DFT results

- atomic B on Ru(101̄5): rev-vdW-DF2 nearest surface Ru distance from adsorbate B 2.09 Å